Simulation summary

When As<sub>2</sub>EuRh<sub>2</sub> (space group I4/mmm) is calculated with MACE-MPA-0 (machine-learned potential), the volume is 19.9 Å³ per atom.